Computed values

Q: What does DFT-r2SCAN give for H interstitial in amorphous In-Ga-Zn-O (In:Ga:Zn = 2:1:1) (N = 171 atoms, sample 1) (remark: a learned potential made the glass; not checked against measurements; the RPA puts such levels lower in energy)?
A: The (+1/-1) transition level below the conduction band minimum (most stable site for each charge state, hydride only for charge -1) is -1.09 eV and the energy separation E_C − E_T for the +1/-1 transition between the lowest-energy sites of the two charge states is -0.76 eV.

Task: estimate the r2SCAN+rVV10 result for the reaction RuO4 → RuO3* + O* at a full inhibitor layer of acetylacetone (enol) (bound by Hacac → C5H7O2* + ½ H2; 2.5 per nm²) on pristine Ru(0001) (1.57 nm² surface unit cell) (remark: the inhibitors move aside, over an unknown barrier).
Answer: net Bader charge of the reacting O atom at the TS -0.96 e